DFT results

* the gas-phase reaction SiBrI3 → SiI3 + Br: PBE0-D3(BJ) (remark: not checked against measurements) reaction enthalpy at 298 K 336.5 kJ/mol, reaction entropy at 298 K and 1 bar 143 J/(mol K)
* gas-phase reaction SiPh(OMe)3 + NH3 → SiPh(NH2)(OMe)2 + MeOH: CCSD(T)//PBE0-D3(BJ) (remark: not checked against measurements) reaction enthalpy at 298 K 49.1 kJ/mol